Computed values

Within DD-PBE0 on HSE06 geometries, the As-Sn pair (As_Ga–Sn_Ga) in zinc-blende GaAs (F-43m) (charge 0, spin 1/2, about Cs symmetry, nucleus: As with 4 Ga at 2.44 to 2.45 Å, 5.57 Å from the atom with the most spin, mean of 2 alike) (remark: the isotropic part lacks core polarization) is found to have an isotropic part of the ⁷⁵As hyperfine interaction of 51.2 MHz and a ⁷⁵As dipolar hyperfine coupling A_dip (A∥ = A_iso + 2A_dip) of 4.14 MHz.